We ran dielectric-dependent PBE0 on the a-Hf0.8P0.2O2.1–1L WSe2 interface (remark: a learned potential made the glass; this method failed its lab check) and found that its calculated insulator gap is 6.956 eV.

We ran dielectric-dependent PBE0 on amorphous Mg0.7Al0.3O1.15 on GaSb (remark: a learned potential made the glass; this method failed its lab check) and found that its calculated insulator gap is 6.147 eV.

When amorphous Si0.9Sr0.1O1.9 on GaN is calculated with dielectric-dependent PBE0 (remark: a learned potential made the glass), the calculated insulator gap is 8.521 eV.

We ran dielectric-dependent PBE0 on the a-Ga0.8Al0.2O1.5–GaN interface (remark: a learned potential made the glass) and found that its calculated insulator gap is 5.013 eV.

We ran dielectric-dependent PBE0 on the a-Tb0.7Hf0.3ON0.43–4H-SiC interface (remark: a learned potential made the glass; 4f levels left out) and found that its calculated insulator gap is 3.832 eV.

When the a-Nb0.8La0.2O2.3–GaN interface is calculated with dielectric-dependent PBE0 (remark: a learned potential made the glass), the calculated insulator gap is 5.261 eV.

When amorphous In0.6Sr0.4O1.3 on 4H-SiC is calculated with dielectric-dependent PBE0 (remark: a learned potential made the glass), the calculated insulator gap is 3.508 eV.

We ran dielectric-dependent PBE0 on amorphous B2O3 on SiGe (remark: a learned potential made the glass; this method failed its lab check) and found that its calculated insulator gap is 10.384 eV.

When the a-Si0.6Zn0.4O1.6–GaN interface is calculated with dielectric-dependent PBE0 (remark: a learned potential made the glass), the calculated insulator gap is 7.018 eV.

When the a-La0.7Al0.3O1.5–Ge interface is calculated with dielectric-dependent PBE0 (remark: a learned potential made the glass; this method failed its lab check), the calculated insulator gap is 5.506 eV.

We ran dielectric-dependent PBE0 on the a-Ga2Si2O7–Si interface (remark: a learned potential made the glass; this method failed its lab check) and found that its calculated insulator gap is 6.837 eV.

When amorphous Si0.7Ta0.3O2.15 on AlGaAs2 is calculated with dielectric-dependent PBE0 (remark: a learned potential made the glass; this method failed its lab check), the calculated insulator gap is 8.035 eV.

We ran dielectric-dependent PBE0 on amorphous Al0.8P0.2O1.7 on GaN (remark: a learned potential made the glass) and found that its calculated insulator gap is 8.117 eV.

When the a-La0.5Ta0.5O1.22N0.52–GaN interface is calculated with dielectric-dependent PBE0 (remark: a learned potential made the glass), the calculated insulator gap is 4.249 eV.

When amorphous Si0.8Be0.2O1.8 on Si is calculated with dielectric-dependent PBE0 (remark: a learned potential made the glass; this method failed its lab check), the calculated insulator gap is 9.292 eV.

We ran dielectric-dependent PBE0 on the a-Ho0.7Mg0.3O1.35–Si3Ge interface (remark: a learned potential made the glass; this method failed its lab check; 4f levels left out) and found that its calculated insulator gap is 5.542 eV.